DFT results

Ag at the Zr position (Ag_{Zr}) in monoclinic ZrO2 (space group P21/c) (charge 0, spin 1/2, about C1 symmetry, nucleus: Zr with 7 O at 2.08 to 2.18 Å, 2.08 Å from the atom with the most spin) was studied in DD-PBE0 on HSE06 geometries (remark: a lower, rearranged state exists; the isotropic part lacks core polarization), where its anisotropic component (A∥ − A_iso)/2 of the ⁹¹Zr hyperfine tensor equals -0.47 MHz.